Computed values

Q: What does PBEsol+D3 give for cubic CsHgCl3 (space group Pm-3m) (-1.5% uniaxial strain along [110])?
A: The lowest ω_opt(Γ) (< 0 if imaginary) is 36.95 cm-1.

Task: estimate the LDA result for GaAl2B2As5 (space group Imm2).
Answer: lowest ω_opt(Γ) (< 0 if imaginary) 67.60 cm-1

Q: What does PBEsol give for Cd3HgS3Se (space group Pm)?
A: The lowest ω_opt(Γ) (< 0 if imaginary) is 23.49 cm-1.

Task: estimate the PBE result for SrMgS2 (strontium magnesium sulfide) (space group R-3m, #166) (ε = +2% along [11-20], all other strain components zero).
Answer: lowest ω_opt(Γ) (< 0 if imaginary) 118.3 cm-1